Simulation summary

r2SCAN gives Mg3Pt2Ge3 (Cmcm, #63) a Pt 5d orbital occupancy per atom of 9.1, an EF-referenced center of mass of the occupied Pt 5d partial DOS of -4.20 eV, a Ge 4s orbital occupancy per atom of 1.6, an EF-referenced center of mass of the occupied Ge 4s partial DOS of -9.10 eV, a Ge 4p orbital occupancy per atom of 3.4 and an EF-referenced center of mass of the occupied Ge 4p partial DOS of -3.73 eV.

r2SCAN gives La4P3O4 (Amm2, #38) an O 2p orbital occupancy per atom of 4.7 and an EF-referenced center of mass of the occupied O 2p partial DOS of -3.57 eV.